## the reaction SiH3CH3* → CH3* + SiH3* on Si-terminated CoSi2(111) precovered with 3.6 CO per nm², 1.12 nm² cell
harmonic transition-state theory on RPBE//rev-vdW-DF2 results
log10 of the reverse reaction rate per site in s⁻¹ at unit coverages and 300 °C: -6.5
common logarithm of the reaction probability per surface collision from the gas phase at 300 °C, layer blocking not included: -24.1

## reaction HF* → F* + H* on Si-terminated PtSi(011) (axes b < a < c) precovered with 5.7 F per nm², 1.58 nm² cell
harmonic transition-state theory on optB88-vdW//rev-vdW-DF2 results
remark: the same calculation in rev-vdW-DF2 missed its lab check on clean surfaces' barriers; the surface itself rearranges; the layer rearranges into a lower form than its reference; an adsorbed state may be short-lived; counts from the reactant's rearranged layer; the top may be too high, as its layer is in a higher form than the reactant's
log10 of the reverse reaction rate per site in s⁻¹ at unit coverages and 300 °C: -1.3